Relaxed structures from a DFT study of the reaction O-W(NtBu)2(NMe2)* + H → O-W(NtBu)2* + HNMe2 (ligand's removal by a hydrogen atom; following O-H* + W(NtBu)2(NMe2)2 → O-W(NtBu)2(NMe2)* + HNMe2; the grafted W is bonded to one O of the surface) on α-cristobalite SiO2(101) with 4.9 single silanols per nm²

They can include metastable forms, forms that only their symmetry keeps from distorting, and reference structures, such as a clean host or a free molecule. Many lattices were held, and may come from another functional. Learned potentials proposed many of the starting structures, and made any amorphous part.

A slab (8 C, 33 H, 2 N, 64 O, 32 Si and 1 W atoms, net moment 1 μB), relaxed in r2SCAN+rVV10 with the first 40 atoms held:
140
Lattice="12.8567 0 0 -2.0524 12.6918 0 0 0 25" pbc="T T F"
H 7.08 2.814 6
H 3.353 5.987 6
H -0.375 9.16 6
H 8.755 12.333 6
H 1.73 0.184 6.474
H 10.859 3.357 6.474
H 7.132 6.53 6.474
H 3.405 9.703 6.474
O 5.86 1.102 7.332
O 2.133 4.275 7.332
O 11.262 7.448 7.332
O 7.535 10.621 7.332
Si 6.589 2.542 7.355
Si 2.862 5.715 7.355
Si -0.866 8.888 7.355
Si 8.264 12.061 7.355
Si 2.254 0.295 7.843
O 9.267 0.518 7.774
Si 11.383 3.467 7.843
O 5.539 3.691 7.774
Si 7.656 6.64 7.843
O 1.812 6.864 7.774
Si 3.929 9.813 7.843
O 10.941 10.037 7.774
O 0 2.816 7.898
O 9.129 5.989 7.898
O 5.402 9.162 7.898
O 1.675 12.335 7.898
Si 5.232 0.017 8.345
O 2.383 1.84 8.29
Si 1.505 3.19 8.345
O 11.512 5.013 8.29
Si 10.634 6.363 8.345
O 7.785 8.186 8.29
Si 6.907 9.536 8.345
O 4.058 11.358 8.29
O 7.806 2.577 8.414
O 4.078 5.75 8.414
O 0.351 8.923 8.414
O 9.481 12.096 8.414
Si 10.776 11.238 8.85
Si 9.108 1.72 8.855
O 10.408 2.677 8.866
Si 5.379 4.893 8.853
O 6.682 5.849 8.866
Si 1.651 8.065 8.853
O 2.953 9.022 8.866
O -0.773 12.189 8.868
O 5.232 0.651 9.833
O 1.523 3.833 9.821
O 10.658 7.003 9.825
O 6.938 10.182 9.819
O 10.534 10.662 10.339
O 8.931 1.152 10.359
O 5.191 4.328 10.356
O 1.463 7.484 10.351
O 0.08 2.151 11.237
O 9.192 5.334 11.231
O 5.449 8.524 11.211
Si 6.248 9.935 11.249
Si 4.568 0.423 11.287
Si 0.849 3.579 11.26
Si 9.977 6.752 11.26
O 1.714 11.704 11.258
O 3.577 1.645 11.646
O -0.182 4.782 11.586
O 8.951 7.956 11.587
O 5.233 11.147 11.569
Si 9.395 1.36 11.9
Si 5.656 4.552 11.892
Si 1.918 7.701 11.891
Si 11.031 10.85 11.868
O -0.359 10.204 12.039
O 10.868 0.762 12.169
O 7.123 3.938 12.158
O 3.395 7.107 12.159
O 9.496 2.926 12.287
O 5.779 6.121 12.263
O 2.023 9.268 12.265
O -1.682 12.409 12.262
O 5.742 0.418 12.404
Si 12.426 1.115 12.387
O 2.003 3.619 12.387
Si 8.673 4.309 12.384
O 11.13 6.771 12.395
Si 4.942 7.497 12.366
O 7.398 9.942 12.388
Si 1.165 10.634 12.35
Si -0.403 5.902 12.738
Si 8.717 9.073 12.739
Si 5.018 12.252 12.736
O 8.334 0.568 12.83
Si 3.329 2.778 12.788
O 4.599 3.787 12.844
O 0.867 6.902 12.829
O 9.989 10.068 12.833
O -0.166 1.798 13.843
O 8.908 5.016 13.838
O 5.186 8.214 13.816
O 1.331 11.294 13.81
H 6.102 8.185 14.136
O 8.359 8.334 14.148
H 0.753 1.776 14.157
O 2.965 2.139 14.222
H 9.819 4.973 14.169
O -0.749 5.174 14.155
H 4.931 10.547 14.201
O 4.757 11.498 14.158
H -0.365 4.302 14.309
H 8.695 7.437 14.271
H 3.624 1.615 14.758
H 5.899 2.822 14.842
H 7.126 1.596 15.219
W 2.174 11.696 15.486
C 6.441 2.329 15.653
H 3.394 8 15.771
N 4.688 0.683 15.875
H 7.033 3.084 16.178
H 5.315 9.515 16.41
H 3.961 3.203 16.451
C 5.473 1.644 16.626
N 2.823 10.499 16.576
H 1.902 7.995 16.734
C 2.99 8.093 16.782
C 4.514 2.676 17.233
H 6.936 0.201 17.289
H 3.386 7.276 17.392
C 3.376 9.449 17.386
C 4.9 9.598 17.418
C 6.258 0.936 17.729
H 5.08 3.41 17.813
H 5.183 10.568 17.831
H 3.797 2.185 17.895
H 5.34 8.81 18.035
H 6.846 1.658 18.304
H 5.578 0.415 18.408
H 1.713 9.516 18.776
C 2.803 9.589 18.8
H 3.076 10.557 19.227
H 3.192 8.796 19.444
